Calculations on RbIn4I5 (I4/m) with r2SCAN+rVV10 yield a heat of formation of -0.91 eV atom⁻¹.
With HSE, we obtain for V2ZrN (Cmmm) a heat of formation of -0.82 eV atom⁻¹.
Calculations on scandium(III) selenide (Pnma) with r2SCAN+rVV10 yield a heat of formation of -1.88 eV atom⁻¹.
Calculations on LaAu2AgAl2 (P-3m1) with OFR2 yield a heat of formation of -0.61 eV atom⁻¹.
Calculations on Al3NiPt4 (I4/mmm) with GGA-PBEsol yield a heat of formation of -0.84 eV atom⁻¹.
Measurements on AuIn (phase not stated) find a formation enthalpy of -10.8 kcal/mol (298.15 K). With r²SCAN, we obtain for AuIn (P6_3/mmc) a heat of formation of -0.28 eV atom⁻¹.
With PBEsol+D3(BJ), we obtain for RbAgGaF6 (C2) (remark: doubtful: it includes the strain energy of another functional's geometry) a heat of formation of -2.13 eV atom⁻¹.
With HSE06+D3(BJ), we obtain for SiSeSF5 (Cm) a heat of formation of -2.19 eV atom⁻¹.
With HSE, we obtain for CaThF6 (Fm-3m) a heat of formation of -4.19 eV atom⁻¹.
Calculations on Li2BeSnSe4 (I-4) with GGA-PBEsol yield a heat of formation of -0.81 eV atom⁻¹.
With PET-OMat-S (machine-learned potential), we obtain for Ta2CuRuNi2Ga2 (C222) a heat of formation of -0.24 eV atom⁻¹.
With MS2, we obtain for potassium diiodoaurate (P6_3/mmc) (remark: doubtful: it includes the strain energy of another functional's geometry) a heat of formation of -0.78 eV atom⁻¹.
With DFT-LDA, we obtain for Zn3SSeTe (Imm2) a heat of formation of -0.61 eV atom⁻¹.
Calculations on KAg2 (Imma) with PET-OMAD-S (machine-learned potential) yield a heat of formation of 0.15 eV atom⁻¹.
Calculations on TiPtRhZn (I-4m2) with MACE-MPA-0 (machine-learned potential) yield a heat of formation of -0.82 eV atom⁻¹.
With r²SCAN, we obtain for BaSrLi4 (Immm) a heat of formation of 0.04 eV atom⁻¹.
Calculations on BaSr4 (R-3m) with OFR2 yield a heat of formation of 0.01 eV atom⁻¹.
Calculations on InGa5AlAs7 (R3m) with rev-vdW-DF2 (remark: doubtful: it includes the strain energy of another functional's geometry) yield a heat of formation of -0.30 eV atom⁻¹.
With vdW-DF2, we obtain for Mg2NiAu (Fm-3m) a heat of formation of -0.43 eV atom⁻¹.
Calculations on ZrPd2O6 (P-31m) with r²SCAN yield a heat of formation of -1.50 eV atom⁻¹.
Calculations on BaIr2Sn2 (I4/mmm) with r2SCAN+rVV10 yield a heat of formation of -0.47 eV atom⁻¹.
With r2SCAN+rVV10, we obtain for TaNb3N4 (Cm) a heat of formation of -1.38 eV atom⁻¹.
Calculations on Pd2CuAl (I4/mmm) with r2SCAN+rVV10 yield a heat of formation of -0.64 eV atom⁻¹.
With optPBE-vdW, we obtain for Sc2SiGeSe6 (R3) a heat of formation of -1.03 eV atom⁻¹.